Y2Co3P4 in P-4m2 by r2SCAN meta-GGA => unscreened free-carrier plasma energy ħω_p 3.23 eV, lowest bare plasma energy over all polarisations 3.12 eV, energy of the lowest plasmon mode 18.87 eV, total solar absorptance of an opaque surface 50 %, T_lum (film thickness 10 nm) 32 %, spectral width of the indefinite-permittivity range 0.00 eV
manganese rhodium silicide Mn2RhSi in I-4m2 by r2SCAN meta-GGA => unscreened free-carrier plasma energy ħω_p 2.29 eV, energy of the lowest plasmon mode 17.61 eV, total solar absorptance of an opaque surface 46 %, T_lum (film thickness 10 nm) 18 %, mean imaginary part of the interband dielectric function from 800 to 2500 nm 32
Pd4In in C2/m by r2SCAN meta-GGA => unscreened free-carrier plasma energy ħω_p 4.74 eV, lowest bare plasma energy over all polarisations 4.17 eV, LSPR quality factor −ε′/ε″ (λ = 633 nm) 0.58, total solar absorptance of an opaque surface 34 %, T_lum (film thickness 10 nm) 29 %, spectral width of the indefinite-permittivity range 0.00 eV
CaAu2Zn2In in P-3m1 by r2SCAN meta-GGA => unscreened free-carrier plasma energy ħω_p 6.78 eV, lowest bare plasma energy over all polarisations 5.11 eV, energy of the lowest plasmon mode 11.00 eV, LSPR quality factor −ε′/ε″ (λ = 633 nm) 0.68, total solar absorptance of an opaque surface 27 %, T_lum (film thickness 10 nm) 24 %